Q: What does DFT-PBEsol give for TiNbO4 (F222)?
A: The volume is 12 Å³/atom.

Task: estimate the DFT-PBE result for a neutral vacancy on the As sublattice (VAs) (site 1 of 2) in BaSrPd<sub>4</sub>As<sub>4</sub> (C2/m) (30-atom cell).
Answer: density of states within about 0.4 eV of the Fermi level 0.468 states/eV per atom

Task: estimate the rev-vdW-DF2 result for a neutral vacancy on the Te sublattice (VTe) (site 4 of 4) in SnGe<sub>4</sub>SeTe<sub>4</sub> (Cm) (30-atom cell) (remark: doubtful: the result may have an error that comes from the set-up or the analysis).
Answer: mean outward shift of the defect site's first shell of neighbours -0.323 Å

Q: What does DFT-PBEsol give for the (010) surface of SnGeO4 (P21/c) (9.8 Å film)?
A: The mean distance to the nearest neighbour is 1.889 Å, the distance between the film's outermost nuclei is 9.131 Å and the shortest distance between two atoms is 1.784 Å.

Task: estimate the DFT-r2SCAN result for a (001)-oriented surface of NiAl<sub>2</sub> (Immm) (4.0 Å film).
Answer: work function 4.2 eV

Task: estimate the DFT-PBEsol result for InGa<sub>3</sub>As<sub>4</sub> (Amm2).
Answer: volume 24 Å³/atom

Task: estimate the r²SCAN+D3(BJ) result for a neutral H interstitial (H<sub>i</sub>) in WMo<sub>3</sub>S<sub>7</sub>Te (P3m1) (36-atom cell).
Answer: largest shift of a host atom 0.059 Å

Task: estimate the PET-OMat-S (machine-learned potential) result for neutral antisite Ta on the Ag sublattice (TaAg) in LiAgTa<sub>2</sub>O<sub>6</sub> (R3) (40-atom cell, from the pure elements).
Answer: defect formation energy -0.3 eV

Task: estimate the DFT (LDA) result for neutral antisite Sn on the Ge sublattice (SnGe) (site 1 of 7) in Sn<sub>4</sub>Ge<sub>7</sub>Si (P3m1) (36-atom cell, from the pure elements).
Answer: defect formation energy 0.3 eV

Q: What does r²SCAN+SOC give for neutral antisite Ta on the Mo sublattice (TaMo) (8-fold site) in Ta<sub>3</sub>WMo<sub>2</sub> (Amm2) (24-atom cell, from the pure elements) (remark: doubtful: it includes the strain energy of another functional's geometry)?
A: The defect formation energy is 0.2 eV.

Q: What does DFT-PBE give for Na4B2O5 (C2/c)?
A: The energy of formation is -2.1 eV/atom.

Task: estimate the DFT-PBE result for the (11-20) surface of MgZn2Te3 (P3m1) (4.4 Å film).
Answer: electron affinity 3.1 eV